First-principles data

clean Ru(0001), reaction HfCp(NMe2)3 → C11H22HfN3* + H* (by C-H scission; HfCp(NMe2)3 = (cyclopentadienyl)tris(dimethylamido)hafnium) at a full inhibitor layer of trichloro(propyl)silane (bound by Si(nPr)Cl3 → SiC3H7Cl* + 2 Cl*; 1.3 per nm²), in-plane cell area 1.57 nm²; r2SCAN+rVV10 (remark: the inhibitors move aside, over an unknown barrier); net Bader charge of the reacting Ru atom at the TS: 0.09 e; net Bader charge of the reacting C atom at the TS: -0.30 e; net Bader charge of the reacting H atom at the TS: -0.01 e